{"formula": "m-HfO2", "case": "tin-titanium pair (Sn_Hf–Ti_Hf), charge state 0", "xc": "r2SCAN", "remark": "such values missed their lab check, which had only other elements", "initial-state ΔBE(Hf 4f) vs. defect-free crystal (single atom at r = 3.2 Å from defect center) [eV]": -0.02, "initial-state ΔBE(Hf 4f) vs. defect-free crystal (single atom at r = 4.4 Å from defect center) [eV]": 0.00}
{"formula": "zinc-blende GaAs", "sg": "F-43m", "case": "B on Ga's site next to Ga on As's site, charge -1, spin 1/2, about Cs symmetry, nucleus: As with 4 Ga at 2.46 Å, 8.01 Å from the atom with the most spin, mean of 2 alike", "xc": "r2SCAN on HSE06 geometries", "remark": "rough, as it's sensitive to the k-mesh", "⁷⁵As NQCC [MHz]": -8.15}
{"formula": "substitutional Hf on the Ru site in amorphous Ru72B28", "case": "unweighted average over sites", "xc": "RPBE on r2SCAN geometries", "remark": "not checked against measurements; a learned potential made the glass; some hops differ from the host atom's; only 1 site gave a value; sites were chosen for an easy hop of the host's atom", "binding energy with an adjacent ruthenium vacancy, positive when binding is favorable [eV]": 0.23}
{"formula": "a-SiO2 functionalized with OH at 4.1 groups/nm²", "case": "V atom (in ClOV; bonded to O and Cl, and to 2 O of the surface) of the adsorbed product of the step O-H* + O-VOCl2* → (O)2VOCl* + HCl (earlier: VOCl3 binds at O-H and loses Cl as HCl), adsorbate coverage of 0.69 per nm²", "xc": "r2SCAN ΔSCF on r2SCAN+rVV10 geometries", "remark": "its lab check passed, but had no case like this; one small patch, and a learned potential made the glass; the surface is metastable, as it has a lower form; its calibration, in a metal, may not carry over; the product may have lower forms; less sure, as electrons probably drifted into a level that the hole pulls down; less sure for a transition metal in a compound", "V 2p3/2 binding energy (referenced to the vacuum level of the adsorbate-free surface, calibrated to one measured line) [eV]": 523.94}
{"formula": "Si/C co-substituted zinc-blende Al0.75Sc0.25N with cation-site Si and anion-site C fractions of 2.08% and 2.08% respectively", "case": "zero external stress, random alloy modelled by one Al35Sc12SiCN47 SQS", "xc": "HSE06 on r2SCAN+rVV10 geometries", "remark": "not checked against measurements", "energy difference from the wurtzite phase, E − E_wurtzite [meV per formula unit]": 98.5}
{"formula": "clean (001) face of TiSi2 in the C54 structure", "case": "N atom (bonded to 2 C and Ti; one of 2 alike) of intact adsorbed Ti(NMe2)4, adsorbate coverage of 0.64 per nm²", "xc": "PBEsol ΔSCF on r2SCAN+rVV10 geometries", "remark": "not checked against measurements; the thin slab distorts; the surface is metastable, as it has a lower form; partly dissociated, with a bond stretched by over 18%", "N 1s binding energy shift with respect to N bound to 2 C and one Ti in gas-phase TDMAT (work function of the adsorbate-free surface added) [eV]": -1.10}
{"formula": "HfO4Zr", "sg": "Pc", "case": "tungsten-vacancy pair (W_Hf–Va_O), polar orthorhombic phase, Hf and Zr in alternate (001) planes, charge +1, spin 1/2, on the O site with 2 Hf and 2 Zr at a mean 2.19 Å, about C1 symmetry, nucleus: Hf with 7 O at 2.04 to 2.24 Å, 3.5 Å from the atom with the most spin", "xc": "HSE06", "remark": "hardly checked against measurements for such a metal; the isotropic part lacks core polarization", "A_iso(¹⁷⁷Hf) [MHz]": 16.0, "¹⁷⁷Hf dipolar HFC A_dip (A∥ = A_iso + 2A_dip) [MHz]": 0.74}
{"formula": "the reactant complex of the gas-phase ligand exchange Cu(P(CH3)3)Cp + AlCl3 → Cu(P(CH3)3)Cl + AlCpCl2", "case": "singlet", "xc": "r2SCAN-D4//ωB97X-D3(BJ)", "remark": "not checked against measurements", "298 K enthalpy referenced to the isolated reactants [kJ mol⁻¹]": -105.6}
{"formula": "bixbyite In2O3", "case": "zinc-fluorine pair (Zn_In–F_i), charge -1, spin 1/2, on the In site with 6 O at a mean 2.18 Å, about C1 symmetry, nucleus: F with 2 In at 2.13 to 2.15 Å and 1 O at 2.34 Å, part of the defect, 2.34 Å from the atom with the most spin", "xc": "PBEsol on HSE06 geometries", "remark": "in a test radical the isotropic part was over 25% off the all-electron value", "isotropic ¹⁹F hyperfine coupling constant [MHz]": 60.5, "axial component b of the fluorine-19 hyperfine interaction (A∥ = a_iso + 2b) [MHz]": 137}
{"formula": "W", "sg": "Pm-3n", "case": "Br trapped at a vacancy, the lowest of the inequivalent W sites", "xc": "PBEsol on rescaled r2SCAN geometries", "remark": "not checked against measurements", "log10 of the vacancy concentration per host atom required to trap 50% of the Br at 100 °C": -107.4, "log10 of the vacancy concentration per host atom required to trap 50% of the Br at 400 °C": -59.9, "log10 of the vacancy concentration per host atom required to trap 50% of the Br at 800 °C": -37.8}
{"formula": "Zn single atom on free-standing 1L 1T-PtSe2 with one V_Pt", "case": "at the first-order saddle point of the penetration path", "xc": "r2SCAN+rVV10", "remark": "the highest hop lies on one face, not in the crossing", "height relative to the layer mid-plane (negative below) [Å]": 2.43, "Bader charge on the Zn atom [e]": 0.60, "distance of closest approach between Zn and Se atoms [Å]": 2.41, "deformation energy of the sheet [eV]": 0.62}
{"formula": "gas-phase abstraction Cu(P(CH3)3)Cp + CH3 → Cu(P(CH2)(CH3)2)Cp + CH4", "xc": "ωB97X-D3(BJ)", "298 K reaction entropy at 1 bar [J/(mol K)]": 6.1, "ΔZPVE from reactants to products [kJ mol⁻¹]": 2.8}
{"formula": "2H-WSe2 (space group P63/mmc) with Ru replacing 4.17% of the W atoms (6.7×10²⁰ cm⁻³)", "case": "bulk, neutral dopants in a periodic supercell, pristine r2SCAN+rVV10 lattice constants, C2v site symmetry, SOC neglected", "xc": "TASK on r2SCAN+rVV10 geometries", "remark": "not checked against measurements; another form is close in energy, and other methods may prefer it", "center of gravity of the ruthenium d level in the conduction band referenced to the valence band maximum [eV]": 1.51, "onset of the Ru d band within the conduction band, measured from the valence band top [eV]": 1.24, "upper edge of the Ru d level in the conduction band relative to the VBM [eV]": 1.66, "fractional occupation of the Ru d level in the conduction band [%]": 0.0, "fraction of the conduction-band Ru d level localized on Ru [%]": 34}
{"formula": "MoBr2(ads) → MoBr(ads) + Br(ads) on hexagonal MoSi2(10-11) (Si termination)", "xc": "harmonic transition-state theory on rev-vdW-DF2", "remark": "this method missed its lab check on barriers; the surface itself rearranges", "base-10 logarithm of the per-site reverse rate constant in s⁻¹ at 300 °C and unit coverages": 7.3}
{"formula": "rutile O2Sn", "case": "substitutional ruthenium impurity at the tin site (Ru_Sn), charge +1, spin 3/2, about D2h symmetry, nucleus: Sn with 6 O at 2.06 to 2.13 Å, 3.74 Å from the atom with the most spin, mean of 4 alike", "xc": "r2SCAN on HSE06 geometries", "Voronoi spin population of the atom [electrons]": 0.002}
{"formula": "Ru substituting for W at the coincidence interface of tetragonal WSi2(110) with N-terminated TiN(111)", "case": "substitutional on W (2.3 Å from the interface plane, one solute per 0.71 nm²), 4:9 commensurate cells, misorientation 0.2°, TiN strains 1.2% and 0.4%", "xc": "r2SCAN", "remark": "not checked against measurements; an idealized interface, with no sites tried inside the TiN", "solute binding energy relative to a substitutional site in bulk WSi2, negative if bound [eV]": -1.49}